Within r2SCAN with spin-orbit coupling, triclinic Al31 As16 Bi2 Sb15 [No. 1] is found to have a CB-edge spin splitting Δ_c from r2SCAN of 25 meV, a linear spin-splitting coefficient at the conduction band minimum (r2SCAN) of 0.55 eV Å, a relative weight of the Rashba component in the r2SCAN conduction-band-edge spin texture of 8 %, a proportion of conduction band edge spin polarization along one axis, r2SCAN meta-GGA of 65 %, an overall proportion of CBM spin polarization along one axis from r2SCAN of 65 % and a valley splitting energy at the top of the valence band with the r2SCAN meta-GGA of 0.000 meV.